DFT results

Crystal	Space group	Theory	Remark	Result
monoclinic NaNdFeWO6	P21	r2SCAN+U	4f levels left out	theoretical minimum direct energy gap 2.05 eV
monoclinic Ca2MnTiO6	P21/c	r2SCAN+U	-	E_form -3.01 eV per atom
orthorhombic CaPbLu2O5	Cmcm	r²SCAN	-	mass per unit volume 8.67 g/cm3; energy relative to competing phases 90 meV/atom; E_coh per atom 6.13 eV per atom
Ni4ZnP3	Pm	r²SCAN	-	E_form -0.41 eV per atom